crystal & method & remark & harmonic free energy of adsorption at 10 Pa (200 °C) [eV] & harmonic free energy of adsorption at 10 Pa (300 °C) [eV] & harmonic free energy of adsorption at 10 Pa (400 °C) [eV] \\
\hline
cyclo-CH2CH2CH2CH2CH2CH2 adsorption structure on Rh(211) & optB88-vdW//rev-vdW-DF2 & the same calculation in rev-vdW-DF2 missed its lab check on binding energies & 0.18 & 0.41 & 0.63 \\